| formula | space group | system | method | remark | result |
|---|---|---|---|---|---|
| Cu3Mo2O8(OH)2 | P-1 | - | r2SCAN+U | without scattering by spins | a-axis lattice thermal conductivity κ_lat at 300 K (r2SCAN+U, phonon BTE) 2.22 W/m·K; lattice thermal conductivity along the b axis at 300 K (BTE, r2SCAN+U) 2.10 W/m·K; c-axis lattice thermal conductivity at 300 K from the Boltzmann transport equation with r2SCAN+U 2.59 W/m·K; largest principal value of the r2SCAN+U BTE lattice thermal conductivity tensor at 300 K 2.76 W/m·K; average lattice thermal conductivity of the isotopically pure crystal at 300 K (BTE, r2SCAN+U) 2.27 W/m·K |
| rocksalt hafnium(III) nitride | - | - | r2SCAN, for the best-conducting or the mean polarisation | - | energy of the first plasmon for the polarisation of highest conductivity or averaged over polarisations 3.57 eV |
| Hg3ZrS2Cl6 | P2_1/c | - | AMSET (on r2SCAN's bands) | - | photodiode electron mobility μn 2.9 cm²/Vs; hole mobility in the photodiode 0.8 cm²/Vs |
| Pb3Sb8 | R-3m | - | r2SCAN+rVV10 | - | ΔHf -0.02 eV atom⁻¹ |
| LiYPtSn intermetallic | F-43m | - | r2SCAN+rVV10 | - | net magnetization 0.00 Bohr magnetons per atom |
| barium palladium antimonide BaPd2Sb2 | P4/nmm | (2 0 1)-oriented surface | r2SCAN | - | electron work function 4.09 eV |
| TiW2O8 | C2/c | - | r2SCAN | - | LTC in the direction of easiest heat flow at 300 K from the phonon Boltzmann equation at the r2SCAN level 2.69 W/m·K |
| ordered Hg0.5Cd0.5O (1 1 -1) surface | C2/m | - | r2SCAN+rVV10 | - | ionization potential 5.48 eV |
| YMgNi4 intermetallic | F-43m | - | r2SCAN | - | mass density 6.90 g cm⁻³; energy above the convex hull of competing phases -41 meV per atom; E_coh per atom 4.41 eV atom⁻¹; N(EF) 0.60 per eV per atom |
| CuTlAs | P4/nmm | - | G0W0@r2SCAN | - | hot-electron lifetime at 2 eV (G0W0) 10.1 fs; electron inelastic mean free path λ at 2 eV in the G0W0 approximation 7.1 nm; electron inelastic mean free path λ at 5 eV in the G0W0 approximation 1.43 nm; G0W0 hole lifetime at 2 eV 5.1 fs; inelastic mean free path (IMFP) of 2 eV holes from G₀W₀ 1.8 nm |
| Cs8NaAu6 intermetallic | R-3 | (3-1-21)-oriented surface | r2SCAN | perhaps lowered by a distortion | surface energy σ 0.14 J m-2 |
| Sr2ZnAl7 intermetallic | P-4m2 | - | r2SCAN | - | elastic shear modulus 36 GPa; Young's modulus (Y) 91 GPa |